Simulation summary

Q: What does SevenNet-0 (machine-learned potential) give for Pd(Ni) in hexagonal Ni3ZnSi2 [P6/mmm] (1 in 18)?
A: The ΔE_sub is -0.13 eV.